Ga<sub>8</sub>Zn<sub>2</sub>Mg [C2/m] | DFT (r2SCAN) | shear modulus: 7.9 GPa | Young's modulus: 22.6 GPa | Poisson ratio: 0.43 | density: 6.21 g/cm³ | hydrostatic bulk modulus: 51.7 GPa | universal anisotropy index: 2.2
In<sub>2</sub>ZnMg<sub>4</sub>Sr [R-3m] | DFT (r2SCAN) | shear modulus: 18.5 GPa | Young's modulus: 47.1 GPa | Poisson ratio: 0.27 | density: 4.07 g/cm³ | hydrostatic bulk modulus: 32.0 GPa | universal anisotropy index: 0.59